Simulation summary

Cu2GeSb2SiTi2 in P-4m2, #115 | PET-OMat-S (machine-learned potential) | lowest optical-branch frequency at the BZ center (negative for an imaginary mode) 82.45 1/cm
Co3Ni2Pt2Ru in P-4m2, #115, under an applied pressure of 4 GPa | TM | magnetization M 0.88 μ_B/atom
CoHfInTi in P4mm, #99 | SOGGA | DOS within ~0.2 eV of EF 1.232 states/eV per atom | mean carrier speed at the Fermi energy 1.932 10⁵ m/s | spin polarization around the Fermi energy -7.61 % | maximum atom-resolved spin moment 0.494 Bohr magnetons
NiO2 (nickel dioxide) in Fm-3m, #225 | DFT-LDA (remark: doubtful: it includes the strain energy of another functional's geometry) | formation energy from the elements -0.57 eV per atom
ReV in P2_1/m, #11 | HSE (remark: doubtful: it includes the strain energy of another functional's geometry) | energy difference ΔE with respect to the Imma phase 72.81 meV atom⁻¹
GeMgNa2S4 in I-42m, #121 | HSE | computed direct band gap 3.789 eV | direction-averaged hole mass mh (harmonic mean) 1.012 mₑ
AgAuGa2O4 in C2 | r²SCAN+D3(BJ) | density 6.937 g/cm3 | avg. NN distance rNN 1.916 Å | a-axis lattice constant 6.910 Å | cell parameter along the b axis 7.065 Å | c-axis lattice parameter 5.494 Å | lattice angle β of the conventional cell 114.9 degrees
MnAl2SnO6 in R3 | GGA-PBEsol | elastic modulus C44 86.29 GPa | maximum atom-resolved spin moment 4.188 Bohr magnetons | νH 0.281 | isotropic aggregate VP 7.685 km/s | polycrystalline transverse sound velocity 4.242 km/s | ΘD (elastic) 654.2 K
CS2 in Cmce, at 4 GPa | HSE06+D3(BJ) | incompressibility 27 GPa
C18H15BrF3NO in P1, #1 | DD-RSH-CAM | computed energy gap 6.38 eV
ScYAl2O6 in P-3m1 | GGA-PBEsol | density 4.286 g/cm3 | avg. NN distance rNN 1.921 Å | a-axis lattice constant 3.330 Å | c-axis lattice parameter 11.45 Å | ⟨d⟩ from the Y site to its 6 NNs 2.216 Å
RhCo3Ni2Ga6 in I4/mmm, -3% biaxial strain in the (110) plane | r²SCAN | atomic volume 12.0 Å³ per atom